{"compound": "pristine Mo(110)", "system": "reaction MoF6 → MoF4* + F* + F* at a full inhibitor layer of aniline (bound by aniline → C6H6N* + ½ H2; 2.6 per nm²), 1.54 nm² cell, gas at 10 Pa", "method": "transition-state theory on rev-vdW-DF2//r²SCAN+rVV10", "remark": "not checked against measurements; each molecule is taken to wait as the bound ion; the inhibitors move aside, over an unknown barrier; with estimated vibrations", "log10(k_−1/s⁻¹) for the reverse step at 400 °C": 2.3}
{"compound": "pristine Cu(111)", "system": "reaction C4H11O3Si* + H2O → Si(nBu)(OH)3 + OH* at a full inhibitor layer of butyltrihydroxysilane (bound by Si(nBu)(OH)3 → SiC4H11O3* + ½ H2; 5.4 per nm²), 1.48 nm² cell, gas at 10 Pa", "method": "transition-state theory on rev-vdW-DF2//r²SCAN+rVV10", "remark": "r2SCAN+rVV10 missed its lab check on layers' densities and losses; a higher saddle may lie on the way; a lower path may exist", "log10(k_−1/s⁻¹) for the reverse step at 250 °C": 12.9, "log10 γ (γ = reaction probability per collision) at 250 °C": -8.2}
{"compound": "a-Al2O3 slab with 7.2 surface OH per nm²", "system": "reaction O-H* + MoO2(acac)2 → O-MoO2(acac)* + Hacac (MoO2(acac)2 = bis(acetylacetonato)dioxomolybdenum) at a full inhibitor layer of acetylacetone (enol) (bound by Hacac + OH* → C5H7O2* + H2O; 3.6 per nm²), less one molecule per cell,, 1.11 nm² cell, gas at 10 Pa", "method": "transition-state theory on optB88-vdW//r²SCAN+rVV10", "remark": "not checked against measurements; from a constrained structure, not a true saddle; one patch of a glass that a learned potential made; the inhibitors move aside, over an unknown barrier; the slab has a lower form; the top may be a constrained point on the way into the layer; with estimated vibrations", "log10(k_−1/s⁻¹) for the reverse step at 250 °C": 6.1, "log10 γ (γ = reaction probability per collision) at 250 °C": -7.4}
{"compound": "pristine Ru(0001)", "system": "reaction C4H7O2* + H2O → nPrCOOH + OH* at a full inhibitor layer of butanoic acid (bound by nPrCOOH → C4H7O2* + ½ H2; 6.3 per nm²), 1.57 nm² cell, gas at 10 Pa", "method": "transition-state theory on optB88-vdW//r²SCAN+rVV10", "remark": "r2SCAN+rVV10 missed its lab check on layers' densities and losses; the saddle may be that of another motion", "log10(k_−1/s⁻¹) for the reverse step at 250 °C": 12.5, "log10 γ (γ = reaction probability per collision) at 250 °C": -11.6}